Simulation summary

At the derived from r2SCAN and from the RPA on formation and cohesion (on PBE's orbitals) level, epsilon-TiH2 [I4/mmm] shows a RPA correction to the formation energy of 0.09 eV per atom.

At the derived from r2SCAN and from the RPA on formation and cohesion (on PBE's orbitals) level, ε-ZrH2 [I4/mmm] shows a RPA correction to the formation energy of 0.06 eV per atom.

At the derived from r2SCAN and from the RPA on formation and cohesion (on PBE's orbitals) level, cesium hexachloroniobate(V) [F-43m, no. 216] shows a RPA correction to the formation energy of 0.15 eV per atom.